DFT results

compound & space group & functional & result \\
\hline
Ga1 Mo6 Ru1 & Pm-3, #200 & DFT-r2SCAN & L* value 86; CIELAB a* -2; CIELAB b* 2; CIELAB chroma C* 3 \\
Ag4 Au3 & Immm, #71 & DFT-r2SCAN & N(EF) 0.24 per eV per atom \\